Simulation summary

Formula, Space group, Functional, Result, measured
Mn₂Pt₉Ta, "P4/mmm, tetragonal", r²SCAN, ρ_calc 18.61 g/cm³; energy above the convex hull of competing phases 16 meV per atom; crystal binding energy relative to isolated atoms 6.08 eV atom⁻¹; DOS at the Fermi level 0.71 per eV per atom, -
Y4InN3, P63/mmc, r²SCAN, ρ_calc 5.95 g/cm³; energy above the convex hull of competing phases 32 meV per atom; crystal binding energy relative to isolated atoms 5.76 eV atom⁻¹; DOS at the Fermi level 0.23 per eV per atom, -
Se₆SiSn₄, "Cc, monoclinic", r²SCAN+rVV10, ρ_calc 4.98 g/cm³; energy above the convex hull of competing phases 114 meV per atom; crystal binding energy relative to isolated atoms 3.54 eV atom⁻¹, -
Hg₂O₈W₃, "P6₃mc, hexagonal", r²SCAN+U, ρ_calc 10.70 g/cm³; energy above the convex hull of competing phases 380 meV per atom, -
Cu₂LaScSi₂, "P3̄m1, trigonal", r²SCAN, ρ_calc 5.52 g/cm³; energy above the convex hull of competing phases -10 meV per atom; DOS at the Fermi level 0.34 per eV per atom, -
Ag₃Pd₄, "R3̄m, rhombohedral", r²SCAN, ρ_calc 11.25 g/cm³; energy above the convex hull of competing phases 7 meV per atom; crystal binding energy relative to isolated atoms 3.63 eV atom⁻¹; DOS at the Fermi level 0.71 per eV per atom, -
Ge2Se, Cmcm, optB86b-vdW, ρ_calc 4.98 g/cm³; energy above the convex hull of competing phases 82 meV per atom; DOS at the Fermi level 0.07 per eV per atom, -
BaCl₅Gd, "C2/c, monoclinic", r²SCAN, ρ_calc 4.28 g/cm³; energy above the convex hull of competing phases 1 meV per atom; crystal binding energy relative to isolated atoms 4.56 eV atom⁻¹, -
Cu₂C₆N₅H₄Br, "Cc, monoclinic", r²SCAN+rVV10, ρ_calc 2.91 g/cm³; energy above the convex hull of competing phases 268 meV per atom; crystal binding energy relative to isolated atoms 4.90 eV atom⁻¹, -
MnSe₇Y₄, "Cm, monoclinic", r²SCAN, ρ_calc 5.31 g/cm³; energy above the convex hull of competing phases 40 meV per atom; crystal binding energy relative to isolated atoms 5.07 eV atom⁻¹, -
C₄N₃Zr₈, "C2/m, monoclinic", r²SCAN+rVV10, ρ_calc 6.77 g/cm³; energy above the convex hull of competing phases 20 meV per atom; crystal binding energy relative to isolated atoms 7.64 eV atom⁻¹; DOS at the Fermi level 0.24 per eV per atom, -
LaAg2Si2, I4/mmm, r²SCAN, ρ_calc 6.90 g/cm³; energy above the convex hull of competing phases -29 meV per atom; DOS at the Fermi level 0.25 per eV per atom, -
WC-type niobium nitride, -, r²SCAN, ρ_calc 8.18 g/cm³; energy above the convex hull of competing phases 5 meV per atom; DOS at the Fermi level 0.084 per eV per atom, "NbN (cubic, Fm-3m): density 8.47 g/cm³ (298 K)"
Hf6PtAl2, P-62m, r²SCAN, ρ_calc 12.15 g/cm³; energy above the convex hull of competing phases -8 meV per atom; crystal binding energy relative to isolated atoms 6.24 eV atom⁻¹; DOS at the Fermi level 0.70 per eV per atom, -
Al₁₀MgO₁₆, "R3m, rhombohedral", r²SCAN, ρ_calc 3.64 g/cm³; energy above the convex hull of competing phases 30 meV per atom; crystal binding energy relative to isolated atoms 6.34 eV atom⁻¹, -
Fe5GaAl2, P4/mmm, r²SCAN, ρ_calc 7.21 g/cm³; crystal binding energy relative to isolated atoms 4.15 eV atom⁻¹, -